First-principles data

We ran PBE+D3(BJ) on monoclinic GaIn₃Se₄ in Cm and found that its electron effective mass is 0.08 electron masses. When a sheet of Cr₂I₂ClBr₃ is calculated with r2SCAN meta-GGA (remark: doubtful), the electron effective mass is 4.85 electron masses. When rhombohedral Ga₂InScO₆ in R3 is calculated with WC, the electron effective mass is 0.29 electron masses. We ran PBE+D3(BJ) on In2Ga3P2As3 in Cm (remark: doubtful: the gap is so narrow that the bands may be inverted) and found that its electron effective mass is 0.03 electron masses. We ran SCAN on monoclinic GaAl₂In₂ScN₆ in Cm and found that its electron effective mass is 0.22 electron masses. We ran rVV10 on a sheet of LiSbO2 in P4mm (3 layers) and found that its electron effective mass is 0.36 electron masses. When Ga2AlPAs2 in P3m1 is calculated with revPBE+SOC, the electron effective mass is 0.08 electron masses. We ran GGA-PBEsol on tetragonal Zr₃HfO₈ in I4̄2m and found that its electron effective mass is 0.79 electron masses. We ran GGA-PBEsol on trigonal GeTiO₄ in P312 and found that its electron effective mass is 1.82 electron masses. We ran PBE+D3(BJ) on a sheet of SbPO4 in P21/m (2 layers) (remark: doubtful) and found that its electron effective mass is 6.13 electron masses. When 2H-cadmium diiodide is calculated with DFT-LDA, the electron effective mass is 0.43 electron masses. When orthorhombic In₃Sc₅N₈ in Cmm2 is calculated with GGA-PBEsol (remark: doubtful), the electron effective mass is 0.44 electron masses.